Within r2SCAN+rVV10, a sheet of CoTeI [Pmmn] (1 layer) is found to have a cleaving energy of 0.30 J/m2.

A sheet of tetragonal CaFAt [P4/nmm, tetragonal] (1-layer) was studied in HSE06+D3, where its cleaving energy equals 0.17 J/m2.

A sheet of monoclinic InSiS$_{3}$ [C2/m, monoclinic] (1-layer) was studied in rev-vdW-DF2, where its cleaving energy equals 0.29 J/m2.

A sheet of hexagonal YFBr$_{2}$ [P6$_{3}$/mmc, hexagonal] (2 monolayers) was studied in r2SCAN+D3(BJ), where its cleaving energy equals 0.21 J/m2.